How well do first-principles methods describe Hg2Ta2O7 pyrochlore?

### Band gap
| source | value | notes |
|---|---|---|
| HSE | 2.10 eV | calculated |
| G0W0@r2SCAN | 2.06 eV | calculated |
| SCAN | 0.93 eV | calculated |
| DD-RSH-CAM with spin-orbit coupling | 2.69 eV | calculated |
| DD-r2SCANH with spin-orbit coupling | 2.26 eV | calculated |
| GGA-PBE | 0.69 eV | calculated |
| LDA (VWN) | 0.53 eV | calculated |
| PW91+U | 0.53 eV | calculated |
| HSEsol | 2.01 eV | calculated |
| r²SCAN | 1.07 eV | calculated |
| r2SCAN+rVV10 | 1.07 eV | calculated |
| r2SCANh | 1.89 eV | calculated |
| expt. | 1.8 eV | - |